{"compound": "Zr2AlB2", "space_group": "#187", "method": "r²SCAN", "calculated density [g/cm3]": 5.28, "decomposition energy (negative if stable) [meV/atom]": 81, "cohesive energy [eV per atom]": 6.23, "DOS(EF) [per eV per atom]": 0.30}